Calculated properties

Compound	Space group	Method	Result
trigonal SnSbTe	P-3m1	DFT-r2SCAN	formation energy from the elements -0.08 eV/atom
Na3PO4	Pmn21	DFT-r2SCAN	electronic part of the relative permittivity (εel) 2.17; min. optical phonon freq. (Γ point) 80 cm-1; ω_max(Γ) with LO–TO splitting 1094 cm-1